Calculated properties

Formula & Space group & Case & Theory & Mean electron effective mass [m_e] \\
\hline
Ta2O5 & C2/m & -1% biaxial strain in the (100) plane & PBE & 0.78 \\
tetragonal Ge$_2$CO$_2$ & I$\bar{4}$m2 & - & revPBE+D3(BJ) & 0.28 \\
Cd2BeS2Se & P3m1 & - & PBE+D3(BJ) & 0.15 \\
Cd2ZnS2Se & P3m1 & +1.5% biaxial strain in the (0001) plane & GLLB-SC & 0.16 \\
In5AlP6 & P-4m2 & at 3 GPa & PBEsol & 0.10 \\
tetragonal Ti$_2$SrCaO$_6$ & P4/mmm & - & RPBE & 0.58 \\
Cd3SSe2 & Cm & -0.5% uniaxial strain along [001] & vdW-DF-C09 & 0.08 \\
trigonal Ga$_2$InN$_3$ & P3m1 & +3% biaxial strain in the (0001) plane & LDA & 0.07 \\